Computed values

Task: estimate the WC result for rhombohedral As1 Br1 Sr2 (R-3m).
Answer: average volume per atom 32.1 Å³ per atom

Task: estimate the B3PW91 result for orthorhombic As1 B5 N3 P1 (Imm2) (under biaxial strain of +4.5% in the (100) plane, other dimensions fixed).
Answer: theoretical direct gap Eg,dir 1.712 eV

Q: What does PBEsol+DMFT give for hexagonal C1 Co1 N2 (P63/mmc)?
A: The largest lasting magnetic moment of any d shell in the paramagnetic regime is 0.413 Bohr magnetons, the maximum equal-time d-shell moment is 1.373 Bohr magnetons and the effective mass enhancement is 1.808.

Task: estimate the HSE result for monoclinic Cs2RbCdF6 (cesium rubidium cadmium fluoride) (C2/m) (remark: doubtful: the cells may differ in a second way, such as a distortion that only some of them made, so their differences needn't come from the stated change).
Answer: average DOS within approximately ±0.2 eV of the Fermi level 0.638 states/eV per atom